Computed values

crystal & symmetry & system & method & remark & result \\
\hline
amorphous BaO on InAs & - & - & r2SCAN with hybrid band edges & a learned potential made the glass; this method failed its lab check & ΔE_c (barrier for electrons) 2.774 eV \\
Zn2OsCl8 & P-1 & - & HSE06 & - & calculated band gap 1.7 eV \\
NaLi6IrO6 & C2/m & - & r2SCAN shifted to the HSE06 gap & - & index of refraction n for 589 nm light 1.37; direct absorption coefficient at 589 nm 6.3 per μm \\
Sr3Ca2Au & Immm & - & r2SCAN & - & V_zz at the Au nucleus 5.16 ×10²¹ V/m²; Au quadrupolar asymmetry parameter η_Q 0.45 \\
K3AuI & P2_1/m & - & r2SCAN+rVV10 & - & V_zz at the Au nucleus 15.4 ×10²¹ V/m²; Au quadrupolar asymmetry parameter η_Q 0.49; absolute value of the nuclear quadrupole coupling constant of gold 203 MHz; highest nuclear quadrupole resonance frequency of gold 106 MHz \\
ZnHfN2 & I4_1/amd & electron transport & HSE06 + spin-orbit coupling & - & maximum power factor per unit relaxation time (PF/τ) at 300 K 4.5 ×10¹⁰ W/(m K² s); maximum power factor per unit relaxation time (PF/τ) at 600 K 15 ×10¹⁰ W/(m K² s); maximum power factor per unit relaxation time (PF/τ) at 900 K 27 ×10¹⁰ W/(m K² s) \\
MnAu3Zn5 & P6_3/mcm & - & r2SCAN & - & V_zz at the Au nucleus -13.3 ×10²¹ V/m²; Au quadrupolar asymmetry parameter η_Q 0.81 \\
Sc5Fe2Au & I4/mcm & - & r2SCAN & - & Curie temperature 517 K \\